Simulation summary

ωB97M-V/C-PCM//B3LYP-D4 gives the aqueous cleavage of the Si-O bond of Si(CH3)(OH)2-OH (a cluster model of a low-k organosilicate) by OH⁻ (3 further explicit waters, etchant at 1 mol/L, associative path) (remark: this method missed its lab check; the change with temperature is unreliable) a log10 of the Eyring rate per bond in s⁻¹ (80 °C, 1 mol/L of etchant) of 4.2.

PBE0-D3(BJ)/SMD//B3LYP-D4 gives Zr–O bond cleavage in the zirconium silicate cluster model Zr(OSiH3)2(OH)–OSiH3 by HF with H3O⁺ in aqueous solution (3 further explicit waters, etchant at 1 mol/L, its parts already together, a path on which the metal first binds the new group) (remark: this method missed its lab check; the change with temperature is unreliable; the metal has fewer neighbors than in many solids, so may react far more easily than its film; the metal may hold too few waters; ωB97M-V's barriers on metals are below measured ones; forms with a further bridge, which can be much lower, were left out) a log10 of the Eyring rate per bond in s⁻¹ (80 °C, 1 mol/L of preassociated etchant) of 6.9.

PBE0-D3(BJ)/SMD//B3LYP-D4 predicts that Si–Si bond cleavage in the silicon cluster model SiH(OH)2-SiH3 by HF2⁻ in the presence of NH4⁺ in aqueous solution (3 further explicit waters, etchant at 1 mol/L, its parts already together, associative path) (remark: this method missed its lab check; the change with temperature is unreliable) has a log10 of the Eyring rate per bond in s⁻¹ (80 °C, 1 mol/L of preassociated etchant) of 2.5.

r2SCAN-D4/SMD//B3LYP-D4 predicts that the aqueous cleavage of the Si-Ge bond of Si(OH)-Ge at a corner of a ten-atom cage cut from silicon and capped with H, as on a (111) face, with Si elsewhere (a cluster model of SiGe) by water (3 further explicit waters, in pure water, direct path with no adduct) (remark: this method missed its lab check; the change with temperature is unreliable; ωB97M-V's barriers for Ge and SiGe are far above those from measured etch rates) has a log10 of the Eyring rate per bond in s⁻¹ (80 °C, in pure water) of 1.1 and a log10 of the Eyring rate per bond in s⁻¹ (160 °C, in pure water) of 1.7.